Computed values

PBEsol on HSE06 geometries gives substitutional Se on the O site in β-gallia (C2/m) (charge +3, spin 1/2, on the O site with 3 Ga at a mean 1.91 Å, about C1 symmetry, nucleus: Ga with 5 O at 1.89 to 2.03 Å and 1 Se at 2.63 Å, 2.63 Å from the atom with the most spin) (remark: this charge is never the stable one; the isotropic part lacks core polarization) an A_iso(⁶⁹Ga) of -0.53 MHz and an anisotropic part (A∥ − a_iso)/2 of the ⁶⁹Ga hyperfine interaction of 6.29 MHz.

PBEsol on HSE06 geometries predicts that the complex formed by substitutional Mn on the Ga site and substitutional Mg on the Ga site in wurtzite gallium(III) nitride (P63mc) (charge +1, spin 1, about Cs symmetry, nucleus: Ga with 4 N at 1.92 to 2.04 Å, 3.2 Å from the atom with the most spin, mean of 2 alike) (remark: the isotropic part lacks core polarization) has an A_iso(⁶⁹Ga) of 27.4 MHz and an anisotropic part (A∥ − a_iso)/2 of the ⁶⁹Ga hyperfine interaction of 2.50 MHz.